Simulation summary

Formula  Symmetry  System  Functional  Remark  Transverse orbital magnetoresistance Δρ/ρ (averaged over three axes, with field times mean free path at 100 T nm) [%]  Transverse orbital magnetoresistance Δρ/ρ (averaged over three axes, with field times mean free path at 1000 T nm) [%]  Longitudinal orbital magnetoresistance Δρ/ρ (averaged over three axes, with field times mean free path at 100 T nm) [%]  Longitudinal orbital magnetoresistance Δρ/ρ (averaged over three axes, with field times mean free path at 1000 T nm) [%]
YRu3B2  No. 191  r2SCAN structure  r²SCAN + Boltzmann transport with a constant mean free path  not checked against measurements  1.8  38  0.86  16